Simulation summary

We ran SOGGA on a neutral H interstitial defect (Hᵢ) in Zr₂IrNi₃Si₄ (P4̄m2, No. 115) (pure-element reservoirs, 40-atom supercell) (remark: doubtful: it includes the strain energy of another functional's geometry) and found that its defect formation energy is 0.5 eV.